Calculated properties

According to PBE+D3(BJ), Hf$_2$Zr$_2$S$_3$Se$_5$ (P3m1) (+3% biaxial strain in the (0001) plane) has a conduction-band effective mass of 0.55 m0.